DFT results

At the r²SCAN+rVV10 level, a 4-atom Ti cluster on Ta(110) (lowest flat-lying form) shows a shortest Ti-Ti distance within the cluster of 2.87 Å, a shortest distance to a surface Ta atom of 2.58 Å, a net Bader charge on the cluster of 1.85 e, a net Hirshfeld spin moment on the cluster of 0.0 μB and an adhesion energy against the free cluster frozen in this shape (positive if bound) of 14.73 eV. According to scalar-relativistic CCSD(T), the O + O system (two neutral atoms in free space) (lowest state found, impact parameter b = 0, vs. E_cm) (remark: not checked against measurements; the basis may hold a barely bound electron too tightly) has a distance of closest approach (at 30 eV) of 0.726 Å. At the HSE level, a substitutional zinc atom in silicon-I (charge -1, spin 1/2, about Cs symmetry, nucleus: Si with 4 Si at 2.36 Å, 7.73 Å from the atom with the most spin, mean of 2 alike) (remark: the isotropic part lacks core polarization) shows a principal ²⁹Si hyperfine value (smallest in size) of -3.58 MHz, a principal ²⁹Si hyperfine value (middle in size) of -3.84 MHz and a principal ²⁹Si hyperfine value (largest in size) of -8.87 MHz. According to r²SCAN, P42/nmc tetragonal HfO₂, Co on 9.38% of cation sites, compensating O vacancies on 4.69% of O sites (zero stress, one Hf₂₉Co₃O₆₁ special quasirandom structure (SQS)) (remark: not checked against measurements; the tetragonal cell is distorted, and is tetragonal only on average) has a mean optical permittivity of 4.69.